Calculated properties

crystal; symmetry; system; functional; result
CoGe2; P42/mnm, #136; ε_biax = +2% in the (001) plane; r²SCAN; "density of states within about 0.2 eV of the Fermi energy 0.496 states/eV per atom; strain energy 7.773 meV per atom; half-trace of the in-plane stress tensor (compression negative) 3.800 GPa"
Cs2SnCl5Br; I4mm; -; r²SCAN; "C33 17.73 GPa; C44 8.18 GPa; Poisson's ratio (Voigt–Reuss–Hill average) 0.266; aggregate compressional wave velocity VP 2.392 km/s; transverse acoustic velocity vT in polycrystalline form 1.352 km/s; Debye temperature from elastic constants 139.9 K"
TaMo6; Fmmm, #69; -; PET-MAD-S 1.6 (machine-learned potential); min. optical phonon freq. at Γ (imag. as negative) 58.90 cm^-1
ZrNb2ReS8; P3m1, #156; +6.75% shear deformation between [1-100] and [11-20]; rev-vdW-DF2; "density of states within about 0.4 eV of the Fermi energy 0.560 states/eV per atom; strain energy 10.00 meV per atom; tangential stress 2.733 GPa"